- dissociation of adsorbed W(CH3)6 into adsorbed W(CH2)(CH3)5 and H on Cl-covered, Si-terminated tetragonal WSi2(112) (6.4 Cl nm⁻²), in-plane cell area 1.24 nm²: harmonic transition-state theory on optB88-vdW//rev-vdW-DF2 (remark: the same calculation in rev-vdW-DF2 missed its lab check on clean surfaces' barriers; the surface itself rearranges; an adsorbed state may be short-lived; only a state on top of the layer, and a chemisorbed one may have been missed; the layer has a lower arrangement that the search missed; the layer rearranges into a higher form than its reference, and a lower one may exist; may include a further rebuilding of the surface; only an estimate, as no saddle converged; may be too fast, as any rise to the separated fragments isn't counted) log10 of the forward rate constant in s⁻¹ at 200 °C 0.8, log10 of the forward rate constant in s⁻¹ at 300 °C 2.6, log10 of the forward rate constant in s⁻¹ at 400 °C 3.8
- reaction (Cp)* → cyclo[CCHCHCHCH]* + H* on Si-terminated PtSi(011) (axes b < a < c) precovered with 15.8 Si per nm², in-plane cell area 1.58 nm²: harmonic transition-state theory on rev-vdW-DF2 (remark: this method missed its lab check on clean surfaces' barriers; the surface itself rearranges; the layer rearranges into a higher form than its reference, and a lower one may exist; an adsorbed state may be short-lived; the search may have missed a lower arrangement of the layer) log10 of the forward rate constant in s⁻¹ at 200 °C 1.4, log10 of the forward rate constant in s⁻¹ at 300 °C 3.8, log10 of the forward rate constant in s⁻¹ at 400 °C 5.6
- reaction SiCl3CH3* → CH3* + SiCl3* on Mo/Si-terminated tetragonal MoSi2(110): harmonic transition-state theory on rev-vdW-DF2 (remark: this method missed its lab check on barriers; DFT didn't follow the whole path) log10 of the forward rate constant in s⁻¹ at 200 °C -3.3, log10 of the forward rate constant in s⁻¹ at 300 °C -0.4, log10 of the forward rate constant in s⁻¹ at 400 °C 1.6, log10(k_rev/s⁻¹) at 300 °C, per site at unit coverages 3.9, log₁₀ of the surface reaction probability per collision from the gas phase at 300 °C -2.7
- reaction Ti(CH3C(CH3)O)* → Ti* + CH3C(CH3)O* on Si/Ti-terminated C54-TiSi2(131) (axes a < b < c): harmonic transition-state theory on r2SCAN+rVV10//rev-vdW-DF2 (remark: the same calculation in rev-vdW-DF2 missed its lab check on barriers) log10 of the forward rate constant in s⁻¹ at 200 °C -3.6, log10 of the forward rate constant in s⁻¹ at 300 °C -0.8, log10 of the forward rate constant in s⁻¹ at 400 °C 1.2, log10(k_rev/s⁻¹) at 300 °C, per site at unit coverages 7.0